a-InGaZnO4 at a low density of 5.24 g/cm³, Ga atom (neighbours O at 1.80, 1.86 and 1.88 Å; H at 1.64 Å; nearest metal Zn at 2.98 Å; 1.64 Å from the defect) at an O vacancy holding two H (charge 0; as two H on metals; the missing O was bonded to 2 Ga and 1 Zn; nearest metals Ga at 1.7 Å, Ga at 1.9 Å, Zn at 3.4 Å, In at 3.9 Å and Ga at 4.1 Å) / HSE06 on r2SCAN geometries (remark: such values missed their lab check; a learned potential made the glass) / quadrupole coupling C_Q of ⁷¹Ga 14.2 MHz / field-gradient asymmetry η 0.88